We ran r²SCAN on a Zn atom (with a share of the trapped electrons; neighbours O at 1.91, 1.94 and 1.94 Å; nearest metal Zn at 2.42 Å; 3.64 Å from the defect) at interstitial H (charge -1; as a hydroxyl; nearest metals In at 2.7 Å, In at 2.8 Å, Ga at 3.2 Å, In at 3.5 Å and Zn at 3.5 Å) in amorphous InGaZnO4 (cooled at 270 K/ps) (remark: not checked against measurements; a learned potential made the glass; it may ionize in a larger cell; metals trap two of the electrons, and in HSE06 such forms are almost never as stable as charge +1; without the cell's charged background, about 0.2 eV higher per unit of positive charge; with the core hole its sign may differ) and found that its initial-state Zn 1s binding energy relative to the average for zinc in the defect-free film is 0.15 eV and its initial-state Zn 1s core-level binding energy shift relative to the same atom in the defect-free structure is 0.91 eV.

We ran r²SCAN on a Zn atom (bonded to 4 O; 2.64 Å from the defect) at interstitial H (charge -1; as a hydroxyl; nearest metals Zn at 2.2 Å, Zn at 2.3 Å, Zn at 2.4 Å, Zn at 2.6 Å and In at 2.8 Å) in amorphous In-Zn oxide (In:Zn = 1:3) (remark: not checked against measurements; a learned potential made the glass; it may ionize in a larger cell; metals trap two of the electrons, and in HSE06 such forms are almost never as stable as charge +1; without the cell's charged background, about 0.2 eV higher per unit of positive charge; with the core hole its sign may differ) and found that its initial-state Zn 1s binding energy relative to the average for zinc in the defect-free film is 0.40 eV and its initial-state Zn 1s core-level binding energy shift relative to the same atom in the defect-free structure is -0.19 eV.